{"formula": "HfTiMoN3", "sg": "#107", "xc": "MACE-MPA-0 (machine-learned potential)", "volume [Å^3/atom]": 11}
{"formula": "LaRu2Cd2B", "sg": "P4/mmm", "case": "+3% biaxial strain in the (001) plane", "xc": "PET-MAD-S 1.6 (machine-learned potential)", "volume [Å^3/atom]": 19}
{"formula": "GaAlSb2", "sg": "#156", "xc": "r2SCAN", "volume [Å^3/atom]": 29}
{"formula": "W4S5Se3", "sg": "Pm", "xc": "GFN1-xTB (tight binding)", "volume [Å^3/atom]": 18}